Within DLPNO-CCSD(T)/CBS//B3LYP-D4 plus ωB97M-V/SMD solvation, the aqueous cleavage of the Si-Si bond of Si(SiH3)(OH)2-SiH3 (a cluster model of silicon) by HF (no further explicit waters, etchant at 1 mol/L, direct path with no adduct) (remark: this method missed its lab check) is found to have a Gibbs energy barrier at 25 °C (largest rise from the reactants or any minimum reached first) of 168.3 kJ/mol and a log10 of the Eyring rate per bond in s⁻¹ (25 °C, 1 mol/L of etchant) of -16.7.

GaAs (F-43m) with Ti on 3.12% of the Ga sites (6.9×10²⁰ cm⁻³) (periodic array of neutral dopants, at the undoped r2SCAN lattice, site symmetry -42m, no spin-orbit coupling) was studied in LAK on r2SCAN geometries (remark: not checked against measurements; another form is close in energy, and other methods may prefer it), where its calculated mean energy of the majority-spin Ti d level in the gap (above the valence band edge) equals 0.48 eV, its calculated bottom of the majority-spin Ti d level in the gap (above the valence band edge) equals 0.43 eV, its calculated top of the majority-spin Ti d level in the gap (above the valence band edge) equals 0.51 eV, its filling of the majority-spin Ti d level in the gap equals 100 % and its share on Ti of the majority-spin Ti d level in the gap equals 80 %.

An O atom (bonded to 1 In, 1 Ga and 1 Zn at 1.82 to 2.13 Å) in amorphous In-Ga-Zn-O (In:Ga:Zn = 2:3:1) (defect-free, quenched sample 5) was studied in r2SCAN with semicore states (remark: such values missed their lab check; a learned potential made the glass), where its quadrupole coupling C_Q of ¹⁷O equals -4.17 MHz.

Within DFT-r2SCAN, the polar Pca2₁ phase of ZrO$_{2}$ with 6.25 cat.% Ho and compensating vacancies on 1.56% of O sites (stress-free, one quasi-random Zr30Ho2O63 cell, uniform polarization reversal with oxygen crossing the cation planes, through Pbcm) (remark: not checked against measurements) is found to have a switching barrier of 144.1 meV per formula unit, an energy of the reversed state relative to the start, with the dopants left in place of 2.6 meV per formula unit and a spontaneous polarization (half the charge switched along c) of 67.7 μC/cm².

Within r2SCAN molecular dynamics, one impact of a neutral 25 eV Kr atom on CH$_{3}$-functionalized amorphous SiO$_{2}$ (4.1 Si-CH$_{3}$ per nm²) (incident along the normal, aimed at a point 0.1 Å from the highest Si atom, on a line that passes 1.28 Å from H 1.7 Å above the top and 1.40 Å from C 0.8 Å above the top, slab at 0 K, depths below the host's highest atom, negative above it) (remark: one trajectory, not a mean; a learned potential made the glass) is found to have a depth of the projectile (at 1.3 fs) of -4.53 Å, a depth of the projectile (at 10.3 fs) of -3.84 Å, a depth of the projectile (at 19.3 fs) of -3.17 Å, a depth of the projectile (at 28.3 fs) of -2.51 Å, a depth of the projectile (at 37.3 fs) of -1.89 Å and a depth of the projectile (at 47.8 fs) of -1.28 Å.

Within harmonic transition-state theory on optB88-vdW//rev-vdW-DF2, dissociation of adsorbed SiH$_{3}$N(CH$_{3}$)$_{2}$ into SiH$_{2}$N(CH$_{3}$)$_{2}$* and H* on Si-terminated NiSi$_{2}$(111) bearing 7.8 CO per nm² (1.15 nm² cell) (remark: the same calculation in rev-vdW-DF2 missed its lab check on clean surfaces' barriers; the layer has a lower arrangement that the search missed; the layer is metastable; any barrier to entering the layer is left out; may be too fast, as any rise to the separated fragments isn't counted) is found to have a log10 of the reaction probability per collision from the gas (300 °C, if the layer doesn't block it) of -5.3.

The vacancy-Sr pair (Va$_{O}$–Sr$_{Hf}$) in HZO (HfZrO$_{4}$) (No. 7) (polar orthorhombic phase, Hf and Zr in alternate (001) planes, charge -1, spin 1/2, on the O site with 2 Hf and 1 Zr at a mean 2.11 Å, about C1 symmetry, nucleus: O with 2 Hf at 2.03 to 2.23 Å and 1 Zr at 2.15 Å, 4.03 Å from the atom with the most spin) was studied in DFT-HSE06, where its net p spin on the atom (in its PAW sphere) equals 0.007 electrons.

a free-standing (110)-cut membrane of rutile-structured TiO$_{2}$ (P42/mnm) comprising 4 cationic layers (2×1 cell, with 1 × (3 O replaced by 2 N) on each face per 38 Å² cell) was studied in HSE06 on r2SCAN+rVV10 geometries (remark: not checked against measurements; these methods wrongly put other TiO2 phases below rutile), where its energy relative to the bulk rutile (P42/mnm) phase and free NH3 and H2O at 0 K equals 706.5 meV per cation.

the gas-phase ion-pair formation e⁻ + AlH(NMe2) → AlH⁻ + NMe2⁺ (rearranged) + e⁻ was studied in ωB97M-V//ωB97X-D3(BJ) (remark: not checked against measurements), where its thermochemical threshold energy at 0 K equals 8.01 eV.

the reactant complex of the gas-phase protolysis Ti(CH3)Cl3 + CH3CH(CH3)OH → Ti(CH3CH(CH3)O)(CH3)Cl2 + HCl (singlet) was studied in ωB97M-V//ωB97X-D3(BJ) (remark: not checked against measurements), where its enthalpy at 298 K relative to the separated reactants equals -52.3 kJ/mol.

Within PBEsol ΔSCF on r2SCAN+rVV10 geometries, a surface Si atom (bonded to 3 N, and to C of the adsorbate; 0.2 Å below the adsorbate-free surface's top heavy atom) beside reacted SiH(NMe2)3 (split into C6H18N3Si (on N and Si) and H (on N)) on bare β-Si3N4(0001) (coverage 0.67 per nm²) (remark: its lab check passed, but had no case like this; the surface is metastable, as it has a lower form; other products may be lower) is found to have a core-level Si 2p3/2 binding energy (from the vacuum level of the adsorbate-free surface, calibrated to one measured line) of 105.95 eV and a core-level Si 2p3/2 binding-energy shift (relative to the substrate's own line) of -0.77 eV.

Within ωB97M-V/SMD//B3LYP-D4, the aqueous cleavage of the Si-Ge bond of SiH2(GeH3)-GeH3 (a cluster model of SiGe) by F⁻ (6 further explicit waters, etchant at 1 mol/L, associative path) (remark: this method missed its lab check; the change with temperature is unreliable; ωB97M-V's barriers for Ge and SiGe are far above those from measured etch rates) is found to have a Gibbs energy barrier at 80 °C (largest rise from the reactants or any minimum reached first) of 82.2 kJ/mol and a log10 of the Eyring rate per bond in s⁻¹ (80 °C, 1 mol/L of etchant) of 0.7.

Within PBEsol on rescaled r2SCAN geometries, one F atom captured by the Al monovacancy in trigonal Ni$_{2}$Al$_{3}$ (No. 164) (the lowest of the inequivalent Al sites) (remark: not checked against measurements; includes the vacancy's move to another kind of site) is found to have a log10 of the vacancies per host atom needed to trap half of the F (100 °C) of -12.1, a log10 of the vacancies per host atom needed to trap half of the F (400 °C) of -7.1 and a log10 of the vacancies per host atom needed to trap half of the F (800 °C) of -4.7.

Within rev-vdW-DF2 on r2SCAN+rVV10 geometries, isolated Mo atom on a suspended pristine 1T-PtS$_{2}$ monolayer (remark: the same calculation in r2SCAN+rVV10 missed its lab check; at its deepest site the atom has taken the place of one Pt, which it pushed off) is found to have a binding energy (at its deepest site, against the free atom, positive if bound) of 4.89 eV.

Within TASK on r2SCAN geometries, SiGe (F-43m) with Zn on 3.12% of the Si sites (7.3×10²⁰ cm⁻³) (ordered alloy, periodic array of neutral dopants, at the undoped r2SCAN lattice, no spin-orbit coupling) (remark: the same calculation in HSE06 missed its lab check) is found to have a calculated change in the band gap (undoped host with as many holes in jellium) of 0.035 eV, an optical effective mass (undoped host with as many holes in jellium) of 0.323 m_e and a unscreened plasma energy (undoped host with as many holes in jellium) of 2.50 eV.

the aqueous cleavage of the Ge-Ge bond of Ge(OH)-Ge at a corner of a ten-atom cage cut from germanium and capped with H, as on a (111) face (a cluster model of germanium) by HF (3 further explicit waters, etchant at 1 mol/L, associative path) was studied in LC-ωPBE-D3(BJ)/SMD//B3LYP-D4 (remark: this method missed its lab check; rough, as its top isn't a saddle; ωB97M-V's barriers for Ge and SiGe are far above those from measured etch rates), where its Gibbs energy barrier at 25 °C (largest rise from the reactants or any minimum reached first) equals 155.5 kJ/mol and its log10 of the Eyring rate per bond in s⁻¹ (25 °C, 1 mol/L of etchant) equals -14.4.